At the r2SCAN+rVV10 level, S adsorbed on clean Si(100)-p(2×2) with tilted dimers, 6.8 atoms/nm² (1.18 nm² cell) (remark: a rebuilt layer, which a real surface needn't reach; this method missed its lab check on level shifts) shows a modification-induced vacuum level shift, measured against the potential deep inside the slab of 0.58 eV.
At the rev-vdW-DF2//r2SCAN+rVV10 level, GaN(10-10), with one NH2 on each top Ga and one H on each top N, after replacing 1.0 NH2 per nm² by Br (0.99 nm² cell) shows a modification-induced vacuum level shift, measured against the potential deep inside the slab of 0.42 eV.
According to HSE06//r2SCAN+rVV10, initially clean m-WO$_{3}$(001) after O → 2 Br exchange at 1.8 O sites per nm² (1.08 nm² cell) has a modification-induced vacuum level shift, measured against the potential deep inside the slab of 0.23 eV.
According to HSE06//r2SCAN+rVV10, initially pristine α-Al$_{2}$O$_{3}$(1$\bar{1}$02) after substitution of 2 Br for each of 4.1 O atoms per nm² (1.22 nm² cell) (remark: a rebuilt layer, which a real surface needn't reach) has a modification-induced vacuum level shift, measured against the potential deep inside the slab of 1.72 eV.
At the HSE06//r2SCAN+rVV10 level, initially clean monoclinic HfO$_{2}$($\bar{1}$11) with 3.1 HCl per nm² adsorbed (1.31 nm² cell) (remark: a rebuilt layer, which a real surface needn't reach) shows a modification-induced vacuum level shift, measured against the potential deep inside the slab of 0.29 eV.
According to HSE06//r2SCAN+rVV10, (10$\bar{1}$0)-oriented β-phase Si$_{3}$N$_{4}$ with 3 Cl in place of each of 2.3 N atoms per nm² of its originally bare surface (1.32 nm² cell) (remark: a rebuilt layer, which a real surface needn't reach) has a modification-induced vacuum level shift, measured against the potential deep inside the slab of 0.18 eV.
At the HSE06//r2SCAN+rVV10 level, the previously adsorbate-free (110) face of rutile-structure GeO$_{2}$ in which 2 bromine atoms take the place of each of 2.8 oxygen atoms per nm² (1.07 nm² cell) (remark: sensitive to the slab's thickness) shows a modification-induced vacuum level shift, measured against the potential deep inside the slab of -0.24 eV.
According to r2SCAN+rVV10, α-quartz SiO2(10-10) with 7.6 vicinal silanols per nm², after adsorbing 6.1 HCl per nm² (1.31 nm² cell) has a modification-induced vacuum level shift, measured against the potential deep inside the slab of 0.72 eV.
At the HSE06//r2SCAN+rVV10 level, initially clean bixbyite In$_{2}$O$_{3}$(111) after adsorption of 5.1 HBr/nm² (1.78 nm² cell) (remark: a rebuilt layer, which a real surface needn't reach) shows a modification-induced vacuum level shift, measured against the potential deep inside the slab of 0.95 eV.
According to rev-vdW-DF2//r2SCAN+rVV10, AlN(0001) (0.75 ML NH$_{2}$ and 0.25 ML NH$_{3}$ filling the Al top sites) + 6.0 HCl adsorbed per nm² (1.00 nm² cell) (remark: the polar slab has an unscreened field) has a modification-induced vacuum level shift, measured against the potential deep inside the slab of 1.42 eV.
At the r2SCAN+rVV10 level, restructured fluorinated hexagonal La$_{2}$O$_{3}$(0001) bearing F, with 0.8 HF nm⁻² adsorbed (1.20 nm² cell) (remark: a rebuilt layer, which a real surface needn't reach) shows a modification-induced vacuum level shift, measured against the potential deep inside the slab of -0.25 eV.
At the HSE06//r2SCAN+rVV10 level, 4H-SiC(000-1), with one H on each top C atom, after replacing 1.0 H per nm² by Br (0.98 nm² cell) (remark: on the hexagonally stacked one of this polytype's two terraces; r2SCAN+rVV10 missed its lab check on level shifts) shows a modification-induced vacuum level shift, measured against the potential deep inside the slab of 0.47 eV.
At the r2SCAN+rVV10 level, a hydroxylated tetragonal SrTiO$_{3}$(001) surface with SrO termination in reconstructed form, carrying OH that bridge two Sr and lattice OH, after 6.6 HCl per nm² have adsorbed (1.21 nm² cell) (remark: a rebuilt layer, which a real surface needn't reach) shows a modification-induced vacuum level shift, measured against the potential deep inside the slab of 2.10 eV.
At the HSE06//r2SCAN+rVV10 level, rutile SnO$_{2}$(110) with 6.2 H/nm² adsorbed on the clean surface (1.29 nm² cell) (remark: a rebuilt layer, which a real surface needn't reach; electrons probably enter the slab's conduction band, so it's sensitive to the cell and method; sensitive to the slab's thickness) shows a modification-induced vacuum level shift, measured against the potential deep inside the slab of -2.17 eV.
At the rev-vdW-DF2//r2SCAN+rVV10 level, Cl-covered In$_{0.5}$Ga$_{0.5}$As(110) at a coverage of 1.4 Cl atoms/nm², starting from the clean surface (1.46 nm² cell) (remark: a rebuilt layer, which a real surface needn't reach; r2SCAN+rVV10 missed its lab check on level shifts; the alloy is an ordered stand-in) shows a modification-induced vacuum level shift, measured against the potential deep inside the slab of 0.28 eV.
At the rev-vdW-DF2//r2SCAN+rVV10 level, diamond(111), with one H on each top C atom, after adsorbing 2.3 H per nm² (0.88 nm² cell) (remark: a rebuilt layer, which a real surface needn't reach; r2SCAN+rVV10 missed its lab check on level shifts) shows a modification-induced vacuum level shift, measured against the potential deep inside the slab of -0.09 eV.
According to HSE06//r2SCAN+rVV10, monolayer MoS$_{2}$ with 8.6 Cl per nm² adsorbed (1.40 nm² cell) (remark: a rebuilt layer, which a real surface needn't reach; its electronic state is in doubt) has a modification-induced vacuum level shift, measured against the potential deep inside the slab of 0.54 eV.
According to HSE06//r2SCAN+rVV10, HCl/hydroxylated m-ZrO$_{2}$(001), θ(HCl) = 0.9 nm⁻², bridging OH before adsorption 7.5 nm⁻² (1.07 nm² cell) has a modification-induced vacuum level shift, measured against the potential deep inside the slab of 0.04 eV.
According to RPBE//r2SCAN+rVV10, H-terminated Ge(111) (one H per top Ge) with 21.7 O per nm² adsorbed (1.25 nm² cell) (remark: a rebuilt layer, which a real surface needn't reach; r2SCAN+rVV10 missed its lab check on level shifts) has a modification-induced vacuum level shift, measured against the potential deep inside the slab of 1.34 eV.
At the rev-vdW-DF2//r2SCAN+rVV10 level, initially bare GaAs(110), after adsorbing 13.3 O per nm² (1.35 nm² cell) (remark: a rebuilt layer, which a real surface needn't reach; r2SCAN+rVV10 missed its lab check on level shifts) shows a modification-induced vacuum level shift, measured against the potential deep inside the slab of 0.39 eV.
At the HSE06//r2SCAN+rVV10 level, OH-terminated MgO(111) (initial bridging hydroxyl density 13.1 nm⁻²) with 1.1 OH/nm² exchanged for F (0.92 nm² cell) shows a modification-induced vacuum level shift, measured against the potential deep inside the slab of 0.29 eV.
At the RPBE//r2SCAN+rVV10 level, initially clean anatase TiO$_{2}$(001) after adsorption of 7.0 HCl/nm² (1.28 nm² cell) (remark: a rebuilt layer, which a real surface needn't reach; the starting surface has a lower form) shows a modification-induced vacuum level shift, measured against the potential deep inside the slab of 0.91 eV.